With rev-vdW-DF2, we obtain for solid Sn(C6H10NS2)2(C4H9)2 (C6H10NS2 has SMILES S=C([S-])N1CCCCC1, C4H9 has SMILES [CH2-]CCC) (molecular solid crystallizing in C2/c, primitive cell containing 2 formula units) a density of 1.420 g/cc and a unit-cell length along the unique axis of 6.741 angstrom.